Computed values

Ta3W2Ni4 [R-3m] / r2SCAN meta-GGA / E_f -0.15 eV per atom
CaLa3Ni4 [P3m1] / r2SCAN meta-GGA / E_f -0.21 eV per atom
MgAuAl [F-43m, cubic] / r2SCAN meta-GGA / average volume per atom 19.8 Å³/atom
RaSc₂Os(001) slab [P4/nmm, tetragonal] / r2SCAN meta-GGA / surface formation energy 0.27 J m-2
pyrochlore Y₂Ge₂O₇ / r2SCAN meta-GGA / self-trapping energy EST of a hole 0.53 eV / separation between the STH level and the top of the valence band 1.58 eV
Cs12(HF)(SH)6(SeH)4Te [Pm], (011) surface / r2SCAN+rVV10 / surface formation energy 0.28 J m-2
Ba₄CaLaFe₆O₁₆ [P4/mmm, tetragonal] / r2SCAN+U, from the elastic constants / longitudinal elastic wave velocity of the polycrystalline aggregate 6.39 km/s / polycrystalline shear wave velocity vs 3.54 km/s / Debye characteristic temperature from elastic data 494 K
β-NaAlO₂(110) slab / r2SCAN meta-GGA / IP 3.97 eV
SrSc₄Ru₃Sb [P4/nmm, tetragonal] / r2SCAN meta-GGA / theoretical density 6.07 g cm⁻³ / energy above the lowest-energy combination of other phases -39 meV per atom / cohesive energy Ec 5.15 eV per atom / density of states at the Fermi level 0.41 per eV per atom
RbCuBeTe₂(116) slab [I-4m2, tetragonal] / r2SCAN+rVV10 (remark: a learned potential puts a cut that couldn't be used 0.06 J/m² lower; the crystal distorts in a learned potential) / semilocal IP 3.91 eV / χ (semilocal DFT) 2.29 eV
GaAl₂N₃ [Cc, monoclinic] / r2SCAN meta-GGA / bulk modulus 206 GPa
CsScTe₂ [R-3m, rhombohedral] / HSE06 hybrid DFT / calculated smallest valence-to-conduction band separation at the same k-point 2.15 eV
Ti3ZnGa6Al2 [P4/mmm] / r2SCAN meta-GGA / theoretical density 6.23 g cm⁻³ / energy above the lowest-energy combination of other phases 47 meV per atom / cohesive energy Ec 3.69 eV per atom / density of states at the Fermi level 0.42 per eV per atom
TaMo₅N₉(131) slab [Cm, monoclinic] / r2SCAN meta-GGA / surface formation energy 2.19 J m-2
CaYHf₈C₃N₇(113) slab [P2/m, monoclinic] / RPBE / energy of nitrogen adsorption with the revised Perdew–Burke–Ernzerhof (RPBE) functional 0.09 eV
NdTiO₃Cl [C2/m, monoclinic] / HSE06 hybrid DFT (remark: 4f moments left out) / net magnetization 0.00 Bohr magnetons per atom
ZrZnIn(10-12) slab [P6₃/mmc, hexagonal] / r2SCAN meta-GGA / electron work function 4.10 eV
AgInZrF₈ [P-1, triclinic] / r2SCAN meta-GGA / self-trapping energy EST of a hole 1.25 eV / separation between the STH level and the top of the valence band 2.60 eV
NiGa₂ [Pmm2, orthorhombic] / r2SCAN meta-GGA / net magnetization 0.00 Bohr magnetons per atom
SrMgBiI [P-3m1, trigonal] / r2SCAN+rVV10 / net magnetization 0.00 Bohr magnetons per atom
CoNi₂ [P-3m1, trigonal], j: 1.2, double counting: fixed, kelvin: 600 / r2SCAN+DMFT at 600 K with J = 1.2 eV and a fixed double counting, paramagnetic / Eg (DMFT, paramagnetic) 0.0 eV / largest screened local moment along one axis from paramagnetic DMFT 1.05 μ_B / largest instantaneous local magnetic moment along one axis from DMFT 1.72 μ_B
Sc₈Cu₇ [Pm-3m, cubic], nonmagnetic calculation / r2SCAN+rVV10 / theoretical density 5.05 g cm⁻³ / cohesive energy Ec 4.35 eV per atom / density of states at the Fermi level 0.751 per eV per atom
La₂WO₆ [P2₁/c, monoclinic] / r2SCAN+U, with faces that a learned potential relaxed and DFT didn't / E_form of a 5 nm particle from MLFF-relaxed slabs not re-relaxed in DFT -3.162 eV per atom
TlNi₂GeO₃(AsO₄) [P-3, trigonal] / r2SCAN+U+rVV10 / bulk modulus 90 GPa